Crystal  Symmetry  Case  Functional  Remark  Magnetic moment per atom [μB per atom]
SrMnCl₄ (strontium manganese chloride)  P2/m  spins up-up-down  rev-vdW-DF2  -  0.3
TiFe₃ intermetallic  Pm3̄m  -  MS-B86bl  doubtful  1.4